We ran DD-PBE0 on HSE06 geometries on substitutional calcium on the zirconium site (CaZr) in m-O$_{2}$Zr (charge -1, spin 1/2, about C1 symmetry, nucleus: Zr with 7 O at 2.03 to 2.31 Å, 4.55 Å from the atom with the most spin) (remark: this charge is never the stable one; the isotropic part is numerically unsure by about 3 MHz; the isotropic part lacks core polarization) and found that its isotropic hyperfine parameter a for zirconium-91 is -0.56 MHz.